## clean (100) surface of TiN, MoOF4 adsorbed on a full inhibitor layer of acetylacetone (enol) (bound by Hacac → C5H7O2* + ½ H2; 3.4 per nm²), 1.78 nm² periodic slab, gas held at 10 Pa
transition-state theory on rev-vdW-DF2//r2SCAN+rVV10 results
remark: not checked against measurements; each molecule is taken to wait as the bound ion; its electronic state is in doubt; the adsorbed precursor is ionized, so this holds only at about one per cell; with estimated vibrations
log10 of the equilibrium fractional coverage by the intact molecule at 400 °C, ignoring reactions: -2.1